Calculated properties

According to HSE06, K₂EuF₆ [Immm] has a calculated bandgap of 1.1 eV.
At the r2SCAN level, PrCdTl [P6₃/mmc] shows an enthalpy of formation of -0.4 eV per atom.
According to r2SCAN, WCoNi [Imm2] has a N(E_F) with SOC of 0.28 per eV per atom and a binding energy per atom relative to free atoms (SOC included) of 5.52 eV per atom.
At the r²SCAN+rVV10 level, tin monoxide (SnO) [Pmn2₁] shows a hole density-of-states effective mass of 1.7 mₑ, a valence band effective density of states N_v at 300 K of 5.6e+19 cm⁻³ and an energy offset between the first and second valence bands of 2.21 eV.